Simulation summary

1. RhRb$_{2}$Cs$_{2}$O$_{4}$ (space group Cm, monoclinic): DFT-PBEsol mean atomic volume 22.4 Å^3/atom
2. IrMn$_{3}$Ti$_{3}$Hf (space group Pmmm, orthorhombic): DFT-PBEsol mean atomic volume 13.8 Å^3/atom
3. Zn$_{2}$PbCs$_{2}$S$_{4}$ (space group C2/m, monoclinic): DFT-PBEsol mean atomic volume 26.7 Å^3/atom
4. Pt$_{2}$Nb$_{2}$S$_{6}$TeSe (space group Cm, monoclinic): HSE06+D3(BJ) mean atomic volume 18.9 Å^3/atom
5. PtMoHf$_{2}$Si$_{2}$ (space group Pmc2$_{1}$, orthorhombic): MACE-MPA-0 (machine-learned potential) mean atomic volume 16.4 Å^3/atom
6. AsSBr (space group P21/m): r2SCAN+D3(BJ) mean atomic volume 25.5 Å^3/atom
7. K2LiRhF6 (space group Fm-3m): SevenNet-0 (machine-learned potential) mean atomic volume 13.8 Å^3/atom
8. Pt$_{3}$W (space group P6$_{3}$/mmc, hexagonal): EAM (force field) mean atomic volume 16.0 Å^3/atom
9. Ni$_{4}$CuTi (space group R3m, rhombohedral): OFR2 mean atomic volume 11.5 Å^3/atom
10. Sr3Au2SnPb3 (space group Cm): DFT-PBEsol mean atomic volume 29.3 Å^3/atom
11. GaInS$_{2}$ (space group P2$_{1}$/m, monoclinic): DFT-r2SCAN mean atomic volume 28.3 Å^3/atom
12. pyrochlore scandium pyrogermanate: DFT-PBEsol mean atomic volume 10.1 Å^3/atom
13. GaScSi$_{2}$O$_{7}$ (space group C2, monoclinic): DFT-r2SCAN mean atomic volume 10.9 Å^3/atom
14. Pb$_{6}$STe$_{5}$ (space group C2/m, monoclinic): DFT-HSE06 mean atomic volume 33.1 Å^3/atom
15. Sc6As2S (space group C2/m): BEEF-vdW mean atomic volume 20.4 Å^3/atom
16. Au6Ag2Ge (space group Cmmm): DFT-r2SCAN mean atomic volume 17.9 Å^3/atom